Computed values

Q: What does WC give for Cs$_2$Sn$_2$Cl$_5$I (space group Amm2) ((001)-plane biaxial strain: -2%)?
A: The calculated band gap E$_g$ is 1.23 eV.

Q: What does HSE06 hybrid DFT give for Y$_3$Zn (space group P4/mmm)?
A: The cell volume per atom is 28.8 Å3/atom.

Task: estimate the PBEsol+DMFT result for MgHfPdIn (space group F$\bar{4}$3m).
Answer: calculated band gap E$_g$ 0.00 eV

Task: estimate the r²SCAN+D3(BJ)-ATM+SOC result for BiSb3S4Te2 (space group Cm) (-1% uniaxial strain along [010]).
Answer: calculated minimum vertical band gap 0.348 eV